First-principles data

formula & case & theory & remark & BE(Zr 3d5/2) relative to E$_{vac}$ of the surface prior to adsorption (single-line experimental calibration) [eV] \\
\hline
hydroxylated monoclinic ZrO$_2$($\bar{1}$11) surface (4.5 bridging OH/nm²) & surface Zr atom (bonded to 6 O; 1.3 Å below the adsorbate-free surface's top heavy atom) beside intact adsorbed AlMe2Cl, surface concentration Γ = 0.75 nm⁻² & r2SCAN ΔSCF on r2SCAN+rVV10 geometries & its lab check passed, but had no case like this; partly dissociated, with a bond stretched by over 18%; its calibration, in a metal, may not carry over; a bond of the surface opens; less sure for a transition metal in a compound & 186.54 \\